Computed values

In experiments on CsPbI3 (Pnma), the bulk modulus is 27.7 GPa (orthorhombic Pnma, 298 K, synchrotron XRD). Within r2SCAN+rVV10, delta-cesium lead iodide in Pnma is found to have an incompressibility of 16 GPa. Mn16O31 in Amm2 was studied in r2SCAN+U, where its incompressibility equals 225 GPa. Experimentally, CaAl2 (Fd-3m) has a bulk modulus of 47 GPa. CaAl2 in P6/mmm was studied in r²SCAN, where its incompressibility equals 47 GPa. Within r²SCAN, AuInLaPdSn in P4/nmm is found to have an incompressibility of 93 GPa. B2 ScPt in Pm-3m was studied in PBE, where its incompressibility equals 138 GPa. Within r2SCAN+rVV10, NiO2 in P63mc is found to have an incompressibility of 86 GPa. Mg<sub>2</sub>PdPtTe<sub>2</sub> in P-4m2 was studied in r²SCAN, where its incompressibility equals 89 GPa. Ac<sub>2</sub>AlFeO<sub>6</sub> in Fm-3m was studied in r2SCAN+U, where its incompressibility equals 193 GPa. Within r²SCAN, Ca<sub>2</sub>ScSi<sub>2</sub> in P4/mbm is found to have an incompressibility of 61 GPa. RbNaV2O6 in P-1 was studied in r²SCAN, where its incompressibility equals 24 GPa. Within r²SCAN, Be<sub>4</sub>CoPd<sub>3</sub> in P4/mmm is found to have an incompressibility of 195 GPa. Within PBE, BDyNi<sub>4</sub> in P6/mmm is found to have an incompressibility of 160 GPa.